DFT results

GGA-PBEsol predicts that 4-atom Sn cluster on the Ta(110) surface (unreacted with the surface) (remark: the same calculation in r2SCAN+rVV10 missed its lab check) has an energy of the heaped or upright form less the flat-lying form of 1.27 eV.
r²SCAN gives the point defect O(i) in cubic tungsten [#223] (most stable site, O next to 5 W, O taken from O2 gas) (remark: this method missed its lab check on heats of solution) a solution energy (without zero-point energy) of -0.36 eV and a solution energy (with zero-point energy) of -0.30 eV.
optB88-vdW//rev-vdW-DF2 predicts that HCOO on EtCp-precovered Ru(0001) (1.9 EtCp/nm²) (1.59 nm² cell) (remark: the same calculation in rev-vdW-DF2 missed its lab check on clean surfaces) has a formation energy (against H2O(g), CH4(g) and H2(g)) of 0.35 eV.
ωB97M-V//ωB97X-D3(BJ) predicts that the breakup of the free negative ion AsO⁻ into atomic arsenic and O⁻ (remark: not checked against measurements) has a dissociation energy at 0 K of 4.67 eV.